With binary-encounter-Bethe (BEB) theory on G0W0 levels//ωB97X-D3(BJ), we obtain for gaseous InMe2(NC4H8) (name: dimethyl(pyrrolidino)indium) (remark: not checked against measurements) an electron ionization (EI) cross-section peak energy of 72 eV.

Calculations on Ni_3 on clean AlN(10-10) (lowest total energy among the structures sampled, no cluster-surface reaction) with rev-vdW-DF2 (remark: the same calculation in r2SCAN+rVV10 missed its lab check; a cluster changed between flat and heaped in this method; the heaped form may be barely stable, or a saddle) yield an Eb = [n E_adatom/slab − E_cluster/slab − (n − 1) E_slab]/n of 0.66 eV and an E_detach (one atom to an isolated adatom) of 0.99 eV.

Calculations on α-phase Ga2O3 (space group R-3c) with 6.25% of the Ga atoms replaced by Nb (2.6×10²¹ cm⁻³) (neutral dopants in a periodic supercell, undoped r2SCAN lattice parameters, without SOC) with r2SCAN (remark: not checked against measurements; dopant states pin the Fermi level, so the carrier count is an estimate) yield an E − E_VBM of the second-lowest majority-spin Nb d level in the conduction band, band average of 4.89 eV, a bottom of the second-lowest majority-spin Nb d level in the conduction band above the valence band edge of 4.79 eV, a top of the second-lowest majority-spin Nb d level in the conduction band above the valence band edge of 4.98 eV, a filling of the second-lowest majority-spin Nb d level in the conduction band of 0.0 % and a fraction on the niobium atom of the second-lowest majority-spin Nb d level in the conduction band of 78 %.

With HSE06, we obtain for a substitutional O impurity at the P site complexed with a substitutional Si impurity at the In site (OP–SiIn) in zinc-blende indium monophosphide (charge +1, spin 1/2, about Cs symmetry, nucleus: In with 4 P at 2.55 to 2.57 Å, 4.16 Å from the atom with the most spin, mean of 2 alike) (remark: this charge is never the stable one) a local spin population from Voronoi analysis of 0.013 electrons, a s-orbital spin population in the atom's PAW sphere of 0.004 electrons, a PAW-sphere p spin population of the atom of 0.008 electrons and a Nd↑ − Nd↓ in the atom's PAW sphere of 0.002 electrons.